Simulation summary

At the r2SCAN with HSE06 band edges level, a S-on-In antisite defect in cubic zinc thioindate in #227 shows a ZPL energy for electron capture by the +1 charge state of 1.24 eV, a Franck-Condon shift dFC for capture of an electron by a center of charge +1 of 1.20 eV, a mean energy of the phonons coupled to electron capture by a center of charge +1 of 15 meV, a lower limit of the Huang-Rhys parameter for electron capture at q = +1 of 80.2 and a classical barrier for nonradiative electron capture in the +1 charge state of 0.00 eV.